Relaxed structures from a DFT study of Fe on Ga's site at the Sb core of the 90° Shockley partial in GaSb (F-43m)

They can include metastable forms and reference structures, such as a clean host or a free molecule. Learned potentials proposed many of the starting structures, and made any amorphous part.

The defect in the dipole's cell (FeGa287Sb288, net moment 3.2 μB), relaxed in r2SCAN:
576
Lattice="21.2393 -21.3152 0.0118 23.7565 21.3152 -0.032 0 0 17.3492" pbc="T T T"
Sb 22.117 -18.205 0.014
Ga 24.594 -17.309 0.012
Sb 24.484 -14.652 0.009
Sb 16.96 -14.647 0.025
Ga 19.466 -13.757 0.016
Ga 26.951 -13.719 0.002
Sb 11.882 -11.104 0.026
Sb 19.438 -11.091 0.012
Sb 26.917 -11.077 -0.001
Ga 21.945 -10.209 0.006
Sb 29.426 -7.564 -0.006
Sb 21.98 -7.547 0.007
Ga 24.487 -6.657 0.001
Ga 31.918 -6.699 0.015
Ga 9.307 -6.622 0.018
Ga 16.98 -6.647 0.001
Sb 9.214 -3.955 0.018
Sb 24.607 -3.995 0.001
Sb 31.969 -4.049 0.015
Ga 4.149 -3.103 0.018
Ga 19.653 -3.108 0
Ga 27.116 -3.098 -0.008
Sb 20.008 -0.459 0
Ga 1.226 0.451 0.033
Sb 22.854 3.105 -0.005
Sb 15.519 3.232 -0.001
Ga 25.379 4.011 -0.006
Ga 40.826 4.001 -0.018
Ga 17.996 4.055 -0.001
Sb 33.111 6.59 0.03
Sb 18.068 6.689 0.004
Sb 25.504 6.668 -0.003
Ga 28.029 7.545 0.003
Ga 35.652 7.51 0.038
Ga 20.553 7.566 -0.004
Sb 13.124 10.182 -0.017
Sb 20.576 10.213 0.001
Sb 28.068 10.211 -0.001
Ga 15.609 11.047 0.025
Ga 23.064 11.109 -0.008
Ga 30.588 11.094 0.015
Sb 23.024 13.766 -0.01
Sb 30.559 13.766 -0.004
Ga 18.054 14.578 -0.017
Ga 25.518 14.656 -0.012
Sb 25.408 17.315 -0.019
Ga 20.403 18.182 -0.02
Sb 3.769 -0.447 0.098
Ga 8.597 0.431 0.079
Sb 38.339 3.064 0.063
Ga 33.065 3.888 0.103
Sb 15.582 13.684 0.067
Ga 34.468 -3.244 0.188
Ga 14.949 0.672 0.336
Sb 34.988 -0.669 0.705
Ga 12.659 0.66 1.338
Sb 37.64 -0.639 1.907
Sb 13.228 -3.861 2.004
Sb 11.877 3.151 2.024
Sb 30.625 -11.099 2.144
Ga 13.174 -6.551 2.096
Ga 15.856 -3.046 2.142
Sb 31.09 -0.51 2.119
Sb 23.725 -0.443 2.149
Ga 26.276 0.461 2.091
Ga 42.507 0.48 2.135
Fe 36.871 3.818 2.138
Ga 7.032 4.055 2.121
Ga 14.289 4.144 2.132
Ga 9.416 7.588 2.098
Sb 21.65 17.291 2.15
Ga 24.12 18.197 2.147
Sb 18.377 -18.187 2.182
Ga 20.867 -17.297 2.182
Sb 20.745 -14.642 2.178
Sb 28.186 -14.621 2.153
Ga 15.616 -13.801 2.188
Ga 23.236 -13.758 2.174
Sb 15.652 -11.11 2.175
Sb 23.196 -11.101 2.171
Ga 33.126 -10.285 2.159
Ga 10.629 -10.165 2.197
Ga 18.169 -10.208 2.182
Ga 25.684 -10.205 2.171
Sb 33.114 -7.659 2.164
Sb 25.71 -7.553 2.169
Sb 10.636 -7.466 2.182
Sb 18.211 -7.534 2.187
Ga 20.736 -6.658 2.177
Ga 28.204 -6.676 2.16
Sb 5.456 -3.968 2.195
Sb 20.863 -3.993 2.183
Sb 28.296 -4.021 2.161
Ga 38.001 -3.251 2.164
Ga 30.789 -3.162 2.184
Ga 23.389 -3.093 2.167
Ga 7.965 -3.023 2.23
Sb 16.41 -0.43 2.242
Ga 18.902 0.447 2.2
Ga 5.08 0.457 2.249
Sb 4.594 3.102 2.17
Sb 19.149 3.103 2.171
Sb 26.634 3.107 2.151
Ga 21.646 4.001 2.167
Ga 29.206 3.964 2.158
Sb 36.89 6.494 2.173
Sb 29.302 6.641 2.163
Sb 21.766 6.658 2.166
Sb 14.351 6.755 2.169
Ga 31.853 7.496 2.207
Ga 16.848 7.56 2.174
Ga 24.265 7.561 2.166
Sb 16.854 10.193 2.188
Sb 24.307 10.222 2.165
Sb 31.874 10.195 2.18
Ga 19.332 11.088 2.17
Ga 26.814 11.114 2.165
Sb 19.29 13.735 2.168
Sb 26.79 13.778 2.161
Ga 21.765 14.638 2.16
Ga 29.299 14.68 2.168
Sb 23.77 20.855 2.157
Ga 35.588 -6.807 2.275
Sb 34.304 2.994 2.295
Sb 35.56 -4.177 2.375
Sb 7.671 -0.36 2.414
Ga 33.515 0.47 2.602
Sb 12.669 -0.379 3.87
Ga 12.076 -2.976 4.226
Sb 41.221 -0.457 4.242
Ga 29.866 0.449 4.239
Ga 38.655 0.505 4.195
Sb 38.298 3.14 4.249
Ga 10.674 4.104 4.223
Sb 22.125 -18.202 4.349
Sb 16.964 -14.657 4.338
Sb 24.477 -14.655 4.343
Ga 19.469 -13.765 4.344
Ga 26.955 -13.768 4.336
Sb 19.443 -11.101 4.342
Sb 26.903 -11.121 4.335
Ga 29.386 -10.253 4.319
Ga 14.392 -10.16 4.329
Ga 21.949 -10.217 4.34
Sb 21.986 -7.556 4.338
Sb 29.379 -7.621 4.328
Sb 14.411 -7.464 4.305
Ga 31.88 -6.848 4.332
Ga 24.487 -6.658 4.335
Sb 31.88 -4.232 4.329
Sb 24.606 -4.001 4.331
Ga 19.619 -3.085 4.348
Ga 27.11 -3.107 4.326
Sb 27.379 -0.453 4.302
Ga 1.245 0.46 4.327
Sb 15.439 3.101 4.277
Sb 22.868 3.106 4.333
Sb 8.204 3.225 4.323
Ga 17.924 3.984 4.333
Ga 25.395 4.006 4.323
Ga 40.818 3.989 4.324
Sb 18.037 6.639 4.341
Sb 10.654 6.734 4.252
Sb 25.519 6.671 4.327
Ga 20.527 7.532 4.333
Ga 35.656 7.511 4.306
Ga 13.128 7.599 4.335
Ga 28.045 7.558 4.325
Sb 13.117 10.222 4.34
Sb 20.562 10.185 4.333
Sb 28.093 10.234 4.328
Ga 23.05 11.093 4.334
Ga 30.618 11.14 4.337
Sb 23.013 13.75 4.329
Sb 30.623 13.831 4.329
Ga 18.054 14.601 4.345
Ga 25.505 14.642 4.326
Sb 25.385 17.299 4.318
Ga 20.406 18.208 4.312
Ga 24.601 -17.305 4.35
Sb 11.881 -11.104 4.362
Ga 16.956 -6.608 4.353
Ga 9.39 -6.501 4.359
Sb 39.214 -4.067 4.355
Sb 17.046 -3.934 4.362
Sb 9.412 -3.789 4.36
Ga 4.117 -3.117 4.351
Sb 3.755 -0.457 4.352
Sb 19.988 -0.438 4.421
Ga 15.153 0.429 4.391
Ga 22.538 0.455 4.357
Sb 30.426 3.064 4.36
Ga 33.051 3.884 4.444
Sb 33.11 6.587 4.403
Ga 15.619 11.034 4.365
Sb 15.602 13.661 4.405
Ga 34.288 -3.278 4.54
Ga 8.786 0.658 4.685
Sb 33.794 -0.686 5.056
Ga 11.069 0.647 5.691
Sb 31.147 -0.671 6.258
Sb 37.666 -0.491 6.417
Ga 42.49 0.461 6.414
Sb 11.822 3.137 6.371
Ga 9.427 7.574 6.441
Sb 18.368 -18.2 6.515
Ga 20.86 -17.307 6.52
Sb 20.736 -14.65 6.516
Sb 28.185 -14.613 6.521
Ga 23.23 -13.768 6.515
Ga 15.699 -13.75 6.505
Sb 15.672 -11.075 6.495
Sb 23.186 -11.11 6.512
Sb 30.629 -11.104 6.486
Ga 33.117 -10.251 6.52
Ga 10.627 -10.167 6.525
Ga 18.19 -10.199 6.508
Ga 25.675 -10.22 6.502
Sb 25.694 -7.57 6.505
Sb 33.109 -7.625 6.528
Sb 10.634 -7.47 6.526
Sb 18.228 -7.535 6.503
Ga 20.75 -6.658 6.505
Ga 28.188 -6.711 6.5
Ga 13.17 -6.554 6.494
Sb 28.251 -4.067 6.502
Sb 5.43 -4.002 6.51
Sb 20.877 -3.999 6.501
Sb 13.217 -3.861 6.481
Ga 30.741 -3.271 6.478
Ga 37.96 -3.156 6.501
Ga 23.403 -3.1 6.502
Ga 7.926 -3.05 6.508
Sb 23.75 -0.452 6.515
Ga 26.257 0.478 6.493
Sb 4.594 3.116 6.509
Sb 19.126 3.092 6.506
Sb 26.614 3.121 6.504
Ga 14.306 4.004 6.462
Ga 21.636 3.988 6.497
Ga 29.165 4.004 6.496
Ga 37.078 3.979 6.492
Ga 7.043 4.067 6.519
Sb 21.76 6.649 6.501
Sb 14.33 6.653 6.484
Sb 29.286 6.668 6.505
Sb 36.947 6.653 6.497
Ga 16.817 7.525 6.51
Ga 24.264 7.546 6.496
Ga 31.83 7.536 6.532
Sb 16.843 10.167 6.531
Sb 24.304 10.207 6.499
Sb 31.864 10.221 6.515
Ga 19.327 11.06 6.502
Ga 26.811 11.095 6.497
Sb 19.299 13.706 6.497
Sb 26.778 13.759 6.492
Ga 21.764 14.645 6.495
Ga 29.285 14.652 6.492
Sb 21.654 17.304 6.485
Ga 24.128 18.207 6.486
Sb 23.799 20.87 6.463
Ga 35.597 -6.797 6.578
Sb 35.566 -4.167 6.645
Ga 15.81 -3.007 6.554
Sb 7.335 -0.433 6.613
Ga 4.855 0.454 6.556
Ga 18.675 0.451 6.581
Sb 34.535 3.075 6.621
Sb 16.072 -0.347 6.737
Ga 35.237 0.501 6.934
Sb 11.067 -0.412 8.203
Ga 38.899 0.441 8.543
Ga 30.14 0.452 8.541
Sb 14.444 -7.517 8.641
Sb 39.204 -4.097 8.647
Ga 11.716 -3.006 8.553
Sb 27.552 -0.455 8.594
Sb 41.383 -0.465 8.621
Sb 30.478 3.094 8.633
Ga 10.689 4.085 8.557
Sb 10.646 6.713 8.608
Ga 13.132 7.554 8.648
Sb 22.123 -18.205 8.689
Ga 24.598 -17.308 8.688
Sb 24.485 -14.651 8.683
Sb 16.97 -14.639 8.684
Ga 19.478 -13.753 8.688
Ga 26.952 -13.718 8.677
Sb 11.882 -11.099 8.698
Sb 19.44 -11.088 8.684
Sb 26.917 -11.076 8.674
Ga 14.405 -10.197 8.668
Ga 21.948 -10.207 8.681
Ga 29.41 -10.209 8.654
Sb 29.426 -7.564 8.669
Sb 21.982 -7.545 8.681
Ga 24.489 -6.656 8.676
Ga 31.918 -6.7 8.69
Ga 9.307 -6.621 8.694
Ga 16.981 -6.647 8.675
Sb 31.966 -4.05 8.689
Sb 9.214 -3.954 8.694
Sb 17.103 -3.985 8.669
Sb 24.61 -3.994 8.676
Ga 4.15 -3.103 8.692
Ga 19.653 -3.108 8.675
Ga 27.12 -3.096 8.668
Sb 20.009 -0.46 8.675
Ga 1.228 0.451 8.707
Ga 22.521 0.457 8.658
Sb 8.268 3.109 8.658
Sb 22.854 3.105 8.672
Sb 38.349 3.066 8.674
Sb 15.518 3.233 8.673
Ga 33.088 3.907 8.733
Ga 25.378 4.011 8.671
Ga 40.847 4.015 8.664
Ga 17.995 4.056 8.674
Sb 33.102 6.602 8.697
Sb 18.068 6.689 8.679
Sb 25.504 6.669 8.673
Ga 28.029 7.546 8.676
Ga 35.635 7.518 8.666
Ga 20.553 7.566 8.671
Sb 13.124 10.182 8.657
Sb 20.576 10.213 8.675
Sb 28.067 10.211 8.674
Ga 15.609 11.048 8.699
Ga 23.064 11.11 8.666
Ga 30.587 11.094 8.687
Sb 15.582 13.684 8.74
Sb 23.024 13.766 8.663
Sb 30.559 13.766 8.671
Ga 18.054 14.578 8.656
Ga 25.518 14.656 8.662
Sb 25.409 17.315 8.655
Ga 20.401 18.186 8.655
Sb 3.771 -0.447 8.773
Ga 8.598 0.431 8.753
Ga 34.466 -3.255 8.86
Ga 14.948 0.672 9.011
Sb 34.986 -0.676 9.363
Ga 12.658 0.66 10.012
Sb 37.625 -0.656 10.585
Sb 13.228 -3.862 10.679
Sb 11.877 3.151 10.698
Sb 28.187 -14.621 10.828
Ga 23.24 -13.756 10.849
Sb 15.649 -11.11 10.848
Sb 23.197 -11.1 10.845
Sb 30.625 -11.099 10.819
Ga 33.126 -10.286 10.834
Ga 25.686 -10.203 10.846
Sb 33.113 -7.661 10.839
Sb 25.713 -7.551 10.844
Ga 28.207 -6.672 10.835
Ga 13.174 -6.552 10.771
Sb 28.303 -4.016 10.836
Ga 38.003 -3.27 10.838
Ga 23.39 -3.094 10.841
Ga 15.855 -3.047 10.817
Sb 31.106 -0.496 10.795
Sb 23.728 -0.443 10.824
Ga 26.279 0.461 10.765
Ga 42.508 0.473 10.812
Sb 4.598 3.102 10.845
Sb 19.148 3.103 10.845
Sb 26.639 3.108 10.825
Ga 36.941 3.857 10.839
Ga 21.643 4.002 10.842
Ga 29.214 3.966 10.834
Ga 7.034 4.055 10.796
Ga 14.289 4.145 10.807
Sb 29.301 6.642 10.838
Sb 36.884 6.567 10.835
Sb 21.765 6.658 10.841
Sb 14.351 6.755 10.843
Ga 9.416 7.588 10.773
Ga 16.847 7.56 10.848
Ga 24.265 7.562 10.84
Sb 24.307 10.222 10.839
Ga 19.332 11.088 10.843
Ga 26.814 11.114 10.84
Sb 19.29 13.735 10.841
Sb 26.79 13.779 10.835
Ga 21.766 14.637 10.834
Ga 29.299 14.68 10.842
Sb 21.651 17.291 10.822
Ga 24.121 18.195 10.821
Sb 23.773 20.854 10.831
Sb 18.388 -18.192 10.855
Ga 20.878 -17.294 10.857
Sb 20.748 -14.641 10.853
Ga 15.657 -13.801 10.857
Ga 10.628 -10.168 10.872
Ga 18.171 -10.211 10.856
Sb 10.636 -7.468 10.857
Sb 18.21 -7.536 10.861
Ga 35.588 -6.811 10.949
Ga 20.737 -6.659 10.852
Sb 5.457 -3.969 10.87
Sb 20.864 -3.994 10.858
Ga 30.798 -3.153 10.861
Ga 7.965 -3.023 10.905
Sb 16.409 -0.43 10.917
Ga 18.901 0.447 10.875
Ga 5.082 0.457 10.923
Ga 31.849 7.5 10.882
Sb 16.854 10.193 10.863
Sb 31.872 10.197 10.855
Sb 35.557 -4.181 11.049
Sb 34.29 3.012 10.967
Sb 7.672 -0.359 11.089
Ga 33.554 0.446 11.287
Sb 12.668 -0.38 12.545
Ga 12.076 -2.977 12.901
Sb 41.225 -0.464 12.919
Ga 29.874 0.45 12.915
Ga 38.647 0.452 12.871
Ga 10.675 4.104 12.898
Sb 10.654 6.733 12.927
Sb 22.13 -18.202 13.024
Ga 24.605 -17.304 13.025
Sb 16.965 -14.654 13.024
Sb 24.477 -14.655 13.019
Ga 19.475 -13.765 13.021
Ga 26.956 -13.767 13.011
Sb 11.883 -11.113 13.035
Sb 19.443 -11.102 13.018
Sb 26.904 -11.121 13.01
Ga 29.386 -10.253 12.994
Ga 14.393 -10.165 13.009
Ga 21.95 -10.217 13.015
Sb 21.986 -7.557 13.013
Sb 29.38 -7.62 13.003
Sb 14.41 -7.468 12.979
Ga 31.88 -6.847 13.007
Ga 24.488 -6.657 13.01
Ga 16.955 -6.61 13.028
Ga 9.391 -6.502 13.035
Sb 31.881 -4.231 13.005
Sb 39.215 -4.072 13.033
Sb 24.608 -4 13.005
Sb 17.045 -3.936 13.037
Sb 9.412 -3.79 13.034
Ga 4.117 -3.118 13.025
Ga 19.618 -3.086 13.022
Ga 27.113 -3.106 13.001
Sb 3.757 -0.458 13.025
Sb 27.385 -0.452 12.975
Ga 1.248 0.459 13.001
Ga 22.537 0.454 13.03
Sb 15.438 3.101 12.952
Sb 22.867 3.106 13.005
Sb 30.441 3.065 13.032
Sb 38.317 3.094 12.993
Sb 8.205 3.225 12.999
Ga 17.923 3.984 13.008
Ga 25.393 4.007 12.995
Ga 40.841 3.999 12.985
Sb 18.037 6.639 13.015
Sb 25.519 6.672 13.002
Ga 20.526 7.533 13.007
Ga 35.639 7.497 13.026
Ga 13.128 7.598 13.01
Ga 28.045 7.56 13.003
Sb 13.117 10.221 13.015
Sb 20.562 10.186 13.007
Sb 28.092 10.234 13.003
Ga 15.619 11.033 13.04
Ga 23.049 11.092 13.008
Ga 30.617 11.139 13.015
Sb 23.013 13.75 13.003
Sb 30.623 13.83 13.004
Ga 18.054 14.597 13.019
Ga 25.505 14.641 13
Sb 25.386 17.298 12.992
Ga 20.408 18.202 12.987
Sb 19.987 -0.439 13.095
Ga 15.153 0.429 13.065
Sb 33.097 6.59 13.085
Sb 15.602 13.66 13.081
Ga 34.29 -3.282 13.218
Ga 33.072 3.892 13.155
Ga 8.786 0.658 13.36
Sb 33.804 -0.689 13.747
Ga 11.069 0.647 14.367
Sb 31.149 -0.669 14.937
Sb 11.822 3.137 15.046
Sb 37.665 -0.508 15.102
Ga 42.491 0.456 15.095
Ga 14.306 4.003 15.137
Ga 9.426 7.573 15.116
Sb 23.8 20.868 15.136
Sb 18.365 -18.204 15.19
Ga 20.858 -17.308 15.19
Sb 20.734 -14.651 15.195
Sb 28.185 -14.613 15.196
Ga 15.698 -13.753 15.197
Ga 23.229 -13.769 15.19
Sb 15.671 -11.078 15.174
Sb 23.186 -11.111 15.187
Sb 30.629 -11.104 15.16
Ga 33.116 -10.252 15.195
Ga 10.628 -10.174 15.205
Ga 18.189 -10.201 15.185
Ga 25.675 -10.22 15.176
Sb 25.695 -7.57 15.18
Sb 33.108 -7.626 15.204
Sb 10.635 -7.475 15.199
Sb 18.227 -7.536 15.178
Ga 20.749 -6.659 15.18
Ga 28.188 -6.71 15.175
Ga 13.169 -6.556 15.169
Sb 28.252 -4.067 15.177
Sb 5.43 -4.002 15.185
Sb 20.876 -4 15.175
Sb 13.216 -3.863 15.155
Ga 30.742 -3.269 15.155
Ga 37.961 -3.167 15.181
Ga 23.402 -3.1 15.175
Ga 7.926 -3.05 15.182
Ga 15.809 -3.008 15.228
Sb 23.749 -0.452 15.187
Ga 4.855 0.454 15.231
Ga 26.256 0.478 15.165
Sb 4.594 3.116 15.185
Sb 19.125 3.092 15.18
Sb 26.613 3.121 15.173
Ga 21.636 3.988 15.17
Ga 29.163 4.003 15.167
Ga 37.081 3.967 15.233
Ga 7.043 4.067 15.195
Sb 21.759 6.65 15.175
Sb 36.949 6.642 15.196
Sb 14.33 6.653 15.159
Sb 29.287 6.667 15.181
Ga 16.817 7.525 15.184
Ga 24.264 7.546 15.171
Ga 31.831 7.535 15.228
Sb 16.843 10.167 15.206
Sb 24.304 10.208 15.173
Sb 31.864 10.22 15.193
Ga 19.327 11.059 15.176
Ga 26.811 11.095 15.172
Sb 19.299 13.705 15.173
Sb 26.778 13.759 15.167
Ga 21.764 14.643 15.169
Ga 29.285 14.651 15.167
Sb 21.656 17.301 15.16
Ga 24.128 18.206 15.161
Ga 35.595 -6.8 15.255
Sb 35.565 -4.171 15.325
Sb 7.335 -0.434 15.288
Ga 18.674 0.45 15.254
Sb 34.532 3.075 15.328
Sb 16.072 -0.348 15.411
Ga 35.243 0.501 15.628
Sb 11.067 -0.413 16.878
Ga 11.716 -3.007 17.227
Ga 30.128 0.451 17.22
Ga 38.914 0.469 17.2
Ga 10.688 4.085 17.232
Ga 14.403 -10.198 17.349
Ga 29.409 -10.209 17.329
Sb 14.444 -7.517 17.315
Sb 39.205 -4.098 17.328
Sb 17.103 -3.985 17.343
Sb 27.544 -0.458 17.267
Sb 41.384 -0.472 17.297
Ga 22.521 0.458 17.331
Sb 8.268 3.109 17.333
Sb 30.461 3.091 17.303
Sb 10.646 6.712 17.283
Ga 13.132 7.554 17.323
